DFT results

compound  symmetry  method  result
NbVNi2  Imma  HSE03  aggregate compressional wave velocity VP 6.065 km/s; isotropic aggregate VS 2.906 km/s; Debye temperature from elastic constants 413.4 K
Zn3Ga2O6  R3m  LDA  effective mass of electrons 0.18 m₀